When defect chalcopyrite ZnIn₂Se₄ is calculated with r²SCAN, the GH is 19.30 GPa, the Young's modulus (Voigt–Reuss–Hill average) is 48.94 GPa, the elastic stiffness c11 is 49.66 GPa, the elastic stiffness c12 is 29.37 GPa, the elastic stiffness c13 is 26.61 GPa and the elastic stiffness c33 is 51.85 GPa. When Co₃Cu₂ (Immm, no. 71) is calculated with MEAM (force field), the GH is 58.55 GPa, the Young's modulus (Voigt–Reuss–Hill average) is 156.5 GPa, the polycrystalline Poisson's ratio ν (Hill average) is 0.337, the vL (polycrystal) is 5.195 km/s, the polycrystalline transverse sound velocity is 2.577 km/s and the Debye temperature derived from elastic moduli is 382.1 K. We ran PET-OMat-S (machine-learned potential) on Hf₄ZrC₅ (R3̄m, no. 166) and found that its GH is 165.6 GPa, its Young's modulus (Voigt–Reuss–Hill average) is 401.1 GPa, its elastic stiffness c11 is 447.1 GPa, its elastic stiffness c12 is 118.1 GPa, its elastic stiffness c13 is 128.8 GPa and its elastic stiffness c33 is 435.4 GPa. When TiHfTaNbO₈ (P1̄, no. 2) is calculated with SevenNet-0 (machine-learned potential), the GH is 65.22 GPa, the Young's modulus (Voigt–Reuss–Hill average) is 176.1 GPa, the maximum phonon frequency at Γ (simulation cell) is 593.8 cm^-1, the polycrystalline Poisson's ratio ν (Hill average) is 0.350, the vL (polycrystal) is 6.253 km/s and the polycrystalline transverse sound velocity is 3.006 km/s. We ran PET-OMat-S (machine-learned potential) on FePd₂Ni₄ (C2/m, no. 12) and found that its GH is 76.50 GPa, its Young's modulus (Voigt–Reuss–Hill average) is 201.4 GPa, its polycrystalline Poisson's ratio ν (Hill average) is 0.316, its vL (polycrystal) is 5.375 km/s, its polycrystalline transverse sound velocity is 2.786 km/s and its Debye temperature derived from elastic moduli is 404.2 K. We ran MACE-MPA-0 (machine-learned potential) on SnSiO₄ (Pnc2, no. 30) and found that its GH is 56.74 GPa, its Young's modulus (Voigt–Reuss–Hill average) is 149.6 GPa, its maximum phonon frequency at Γ (simulation cell) is 788.3 cm^-1, its polycrystalline Poisson's ratio ν (Hill average) is 0.318, its vL (polycrystal) is 6.090 km/s and its polycrystalline transverse sound velocity is 3.145 km/s. When KRb₃Hg₂O₄ (Amm2, no. 38) is calculated with SevenNet-l3i5 (machine-learned potential), the GH is 10.85 GPa, the Young's modulus (Voigt–Reuss–Hill average) is 27.91 GPa and the maximum phonon frequency at Γ (simulation cell) is 604.4 cm^-1. We ran PET-OMat-S (machine-learned potential) on SrCaZn₄P₄ (C2/m, no. 12) and found that its GH is 41.49 GPa, its Young's modulus (Voigt–Reuss–Hill average) is 102.1 GPa, its maximum phonon frequency at Γ (simulation cell) is 307.2 cm^-1, its E_mix (ref. CaZn₂P₂ and SrZn₂P₂, both P3̄m1) is 5.481 meV per atom, its polycrystalline Poisson's ratio ν (Hill average) is 0.231 and its vL (polycrystal) is 5.301 km/s. When rock salt ZnO (Fm3̄m, no. 225) is calculated with r²SCAN, the GH is 74.66 GPa, the Young's modulus (Voigt–Reuss–Hill average) is 198.4 GPa, the elastic stiffness c11 is 261.9 GPa, the elastic stiffness c12 is 158.6 GPa, the elastic stiffness c44 is 95.58 GPa and the polycrystalline Poisson's ratio ν (Hill average) is 0.329. As measured, ZnO (P63mc) has a Young's modulus of 123.5 GPa (bulk reference value, conventional grain size). As measured, ZnO (zincite, P63mc) has a shear modulus of 46.3 GPa (single crystal, 298 K, constant electric field) and a Poisson's ratio of 0.357 (polycrystal, 298 K, 99% dense, ultrasonic interferometry). We ran MACE-MPA-0 (machine-learned potential) on NaSbSeTe (R3m, no. 160) and found that its GH is 14.56 GPa, its Young's modulus (Voigt–Reuss–Hill average) is 37.52 GPa, its elastic stiffness c11 is 58.49 GPa, its elastic stiffness c12 is 22.08 GPa, its elastic stiffness c13 is 17.96 GPa and its elastic stiffness c33 is 39.08 GPa. When HfNbN₂ (P3̄m1, no. 164) is calculated with PET-OMat-S (machine-learned potential), the GH is 152.4 GPa, the Young's modulus (Voigt–Reuss–Hill average) is 388.4 GPa, the elastic stiffness c11 is 510.8 GPa, the elastic stiffness c12 is 183.5 GPa, the elastic stiffness c13 is 167.5 GPa and the elastic stiffness c33 is 525.0 GPa. We ran Stillinger-Weber (force field) on Cd₄HgS₅ (R3m, no. 160) and found that its GH is 37.59 GPa, its Young's modulus (Voigt–Reuss–Hill average) is 93.94 GPa, its elastic stiffness c11 is 115.8 GPa, its elastic stiffness c12 is 37.19 GPa, its elastic stiffness c13 is 34.14 GPa and its elastic stiffness c33 is 120.0 GPa. We ran MACE-MPA-0+D3(BJ) (machine-learned potential) on LuAlGa₂O₆ (Cm, no. 8) and found that its GH is 59.32 GPa, its Young's modulus (Voigt–Reuss–Hill average) is 156.0 GPa, its maximum phonon frequency at Γ (simulation cell) is 700.5 cm^-1, its E_mix (ref. LuGa₃O₆ and LuAl₃O₆, both Cm) is 6.070 meV per atom, its polycrystalline Poisson's ratio ν (Hill average) is 0.315 and its vL (polycrystal) is 5.852 km/s. When Al₄P₃As (Amm2, no. 38) is calculated with MACE-MPA-0 (machine-learned potential), the GH is 42.40 GPa, the Young's modulus (Voigt–Reuss–Hill average) is 110.7 GPa, the maximum phonon frequency at Γ (simulation cell) is 405.3 cm^-1, the polycrystalline Poisson's ratio ν (Hill average) is 0.305, the empirical-model Hv is 6.402 GPa and the vL (polycrystal) is 7.493 km/s. We ran r²SCAN on Ba₄ICl₇ (Pm, no. 6) and found that its GH is 12.88 GPa, its Young's modulus (Voigt–Reuss–Hill average) is 34.17 GPa, its maximum phonon frequency at Γ (simulation cell) is 199.2 cm^-1, its E_mix (ref. BaCl₂ and BaI₂, both Pnma) is 3.348 meV per atom, its polycrystalline Poisson's ratio ν (Hill average) is 0.327 and its vL (polycrystal) is 3.489 km/s. We ran GFN1-xTB (tight binding) on Si₄SnGe₃ (Pm3̄m, no. 221) and found that its GH is 41.83 GPa, its Young's modulus (Voigt–Reuss–Hill average) is 111.2 GPa, its polycrystalline Poisson's ratio ν (Hill average) is 0.330, its vL (polycrystal) is 5.769 km/s, its polycrystalline transverse sound velocity is 2.909 km/s and its Debye temperature derived from elastic moduli is 364.9 K.